Calculated properties

Task: estimate the DFT (r2SCAN) result for a thin (101)-oriented layer of MgSc4Ag (approximately 13 Å thick, with Y on the outermost Sc sites).
Answer: D(E) averaged from about 0.2 eV below to about 0.2 eV above EF 1.448 states/eV per atom

Task: estimate the hybrid DFT (HSE06) result for the (11-20) face of HfCu2 (space group P6/mmm, No. 191) (10.6-Å-thick slab).
Answer: E_vac − EF 4.11 eV

Task: estimate the DFT (PBEsol) result for Sn substituting for Al (site 4 of 6) in AgCu3Al6 (space group P3m1, No. 156) (on 1 of 24 sublattice sites).
Answer: D(E) averaged from about 0.4 eV below to about 0.4 eV above EF 0.292 states/eV per atom

Q: What does PBEsol+DMFT give for LaCoN3 (space group C2/m, No. 12)?
A: The largest paramagnetic-state d-shell local moment at long times is 0.131 μB and the largest instantaneous d-shell magnetic moment is 1.372 μB.